PET-OMat-S (machine-learned potential) run on LuFeTe₃ (Pm3̄m) finished: min. optical phonon freq. at Γ (imag. as negative) = -112.2 cm^-1
GGA-PBE run on Ge3Si (P3m1), -1.5% biaxial strain in the (0001) plane finished: strain energy per atom = 5.909 meV atom⁻¹, half-trace of the in-plane stress tensor (compression negative) = -2.734 GPa
r²SCAN run on Sn₂ZrMo₂S₁₀ (P3̄m1) finished: computed band gap E_g = 0.00 eV
GGA-PBEsol run on BaSrFeBiO₆ (F4̄3m) (remark: doubtful) finished: near-Fermi-level density of states (DOS, window half-width ≈ 0.2 eV) = 0.150 states/eV per atom, spin polarization near the Fermi level = -80.42 %